Calculated properties

formula; symmetry; case; method; formation energy [eV]
rock-salt SnSe; Fm-3m, no. 225; neutral tin-site vacancy, selenium-rich, 32 atoms/cell; DFT (PBEsol); -0.05
CaYPS; Pmmm, no. 47; neutral yttrium-site vacancy, -1.6% biaxial epitaxial strain on (100) (ordered-phase indexing), 32-atom simulation cell, elemental phases as reference; DFT (PBEsol); 7.23